At the MPB, on r²SCAN with the gap of HSE06 level, SrZnOTe in P63mc, no. 186 shows a least pitch of two waveguides at 532 nm of 589 nm.
According to MPB, on r²SCAN with the gap of HSE06, La2ZrO5 in Pnma has a least pitch of two waveguides at 532 nm of 930 nm.
According to MPB, on r²SCAN with the gap of HSE06, Ca5Si2N6 in C2/m, no. 12 has a least pitch of two waveguides at 532 nm of 781 nm.
According to MPB, on r²SCAN, La3BiO6 in R-3, no. 148 (gap: own, wavelength: 532, height: 106) has a least pitch of two waveguides at 532 nm of 742 nm.
At the MPB, on r²SCAN with the gap of HSE06 level, Mg2Ge3O8 in C2/m, no. 12 shows a least pitch of two waveguides at 532 nm of 1310 nm.